Calculations on Hf2FePtBi2 intermetallic (space group I-42d, tetragonal) with DFT-r2SCAN yield a ⟨V_Bader⟩(Hf) of 15.7 Å³, a ⟨V_Bader⟩(Fe) of 16.7 Å³, a ⟨V_Bader⟩(Pt) of 25.4 Å³ and a ⟨V_Bader⟩(Bi) of 26.5 Å³.